First-principles data

Calculations on CsMgBr3 (cesium magnesium tribromide) [P6_3/mmc] with r²SCAN+rVV10 yield a Mg quadrupolar coupling magnitude of 0.775 MHz, a position of the highest-frequency peak in the magnesium NQR spectrum of 0.232 MHz, a V_zz(Br) of -10.3 ×10²¹ V/m², an asymmetry parameter η of the Br EFG tensor of 0.41, a Br quadrupolar coupling magnitude of 77.1 MHz and a position of the highest-frequency peak in the bromine NQR spectrum of 39.6 MHz.

Calculations on TiMnAl2 [P4/mmm] with DFT (r2SCAN) yield a Mn quadrupolar coupling magnitude of 23.6 MHz, a position of the highest-frequency peak in the manganese NQR spectrum of 7.07 MHz, a V_zz(Al) of 1.54 ×10²¹ V/m², an asymmetry parameter η of the Al EFG tensor of 0.84, an Al quadrupolar coupling magnitude of 5.46 MHz and a position of the highest-frequency peak in the aluminum NQR spectrum of 1.48 MHz.

Calculations on CaInVCl6 [P312] with r²SCAN+U+rVV10 yield an In quadrupolar coupling magnitude of 28.8 MHz, a position of the highest-frequency peak in the indium NQR spectrum of 4.80 MHz, a V_zz(V) of 7.30 ×10²¹ V/m², an asymmetry parameter η of the V EFG tensor of 0.00, a V quadrupolar coupling magnitude of 9.18 MHz and a position of the highest-frequency peak in the vanadium NQR spectrum of 1.97 MHz.

Calculations on CsMn2InCl6 [C2/c] with r²SCAN+U+rVV10 yield a Mn quadrupolar coupling magnitude of 29.0 MHz, a position of the highest-frequency peak in the manganese NQR spectrum of 8.49 MHz, a V_zz(In) of 2.57 ×10²¹ V/m², an asymmetry parameter η of the In EFG tensor of 0.02, an In quadrupolar coupling magnitude of 48.0 MHz and a position of the highest-frequency peak in the indium NQR spectrum of 8.00 MHz.

Calculations on La2ZnRhO6 [R-3] with DFT (r2SCAN) yield a Zn quadrupolar coupling magnitude of 4.31 MHz, a position of the highest-frequency peak in the zinc NQR spectrum of 1.27 MHz, a V_zz(Rh) of -15.6 ×10²¹ V/m², an asymmetry parameter η of the Rh EFG tensor of 0.46, a V_zz(O) of 9.06 ×10²¹ V/m² and an asymmetry parameter η of the O EFG tensor of 0.19.

Calculations on K2Ni2TeO6 [C2/m] with r²SCAN+U yield a Ni quadrupolar coupling magnitude of 3.62 MHz, a position of the highest-frequency peak in the nickel NQR spectrum of 1.84 MHz, a V_zz(Te) of 3.92 ×10²¹ V/m² and an asymmetry parameter η of the Te EFG tensor of 0.02.

Calculations on SrCu4Ge2 [Cmmm] with DFT (r2SCAN) yield a Ge quadrupolar coupling magnitude of 48.1 MHz and a position of the highest-frequency peak in the germanium NQR spectrum of 8.02 MHz.

Calculations on BaNiRhSn2 [I-4m2] with DFT (r2SCAN) yield a Ni quadrupolar coupling magnitude of 0.420 MHz, a position of the highest-frequency peak in the nickel NQR spectrum of 0.210 MHz, a V_zz(Rh) of 0.41 ×10²¹ V/m², an asymmetry parameter η of the Rh EFG tensor of 0.00, a V_zz(Sn) of 12.8 ×10²¹ V/m² and an asymmetry parameter η of the Sn EFG tensor of 0.45.